Computed values

| Compound | Space group | System | Functional | Remark | Result |
|---|---|---|---|---|---|
| Al₄N₃P | No. 6 | - | PET-OMat-S (machine-learned potential) | - | G_VRH 86.55 GPa; Young's modulus E in the Hill approximation 216.6 GPa; ν_VRH 0.251; Vickers hardness predicted by an empirical model 13.07 GPa; polycrystalline longitudinal elastic wave velocity v_l 9.394 km/s; shear sound speed (polycrystalline) 5.415 km/s |
| Ag₂HgGaF₆ | No. 12 | - | DFT (PBEsol) | - | lowest Γ-point phonon frequency excluding acoustic modes (imaginary reported as negative) 36.39 1/cm |
| AlBP₂ | No. 156 | at 2.5 GPa | r2SCAN meta-GGA | - | computed minimum vertical band gap 1.658 eV |
| V3Au2 | I4/mmm | - | DFT (PBEsol) | without LO-TO splitting | highest Γ-point phonon frequency 318 1/cm |